1. SnGeO2 (Cmc21): LDA reciprocal of the direction-averaged inverse hole effective mass 0.987 m0